First-principles data

SiO2(101) (α-cristobalite, 4.9 single silanols/nm²), band of the Hf-O stretch of OH bonded to Hf and Ti (mixed with the Hf-O stretch of O bonded to Hf and Ti; skeletal bend at Ti bonded to three Cl and two O; one mode per cell) at the reacting site after the step Hf-O-H* + TiCl4 → Hf-O-TiCl3* + HCl (earlier: HfCl4 binds at O-H and loses Cl as HCl, then H2O replaces the grafted group's Cl with OH, releasing HCl (three times)), lateral cell size 1.6 nm² by rev-vdW-DF2 (remark: such values missed their lab check in r2SCAN+rVV10; the product may have lower forms) -> vibrational frequency in the harmonic approximation 537 cm⁻¹